Simulation summary

## one additional He atom incorporated in an amorphous Ta<sub>2</sub>N matrix, arithmetic mean over the sampled cells, lowest-energy position
r2SCAN meta-GGA results
remark: a most stable site has a host atom moved to another place, and a lower one may have been missed; a learned potential made the glass
He–host nearest-neighbor distance: 2.14 Å
first-shell coordination number of He: 4.3